Calculated properties

Formula & Space group & Functional & Electron effective mass [electron masses] \\
\hline
hexagonal Al3As2Sb & P63mc, no. 186 & TASK & 0.33 \\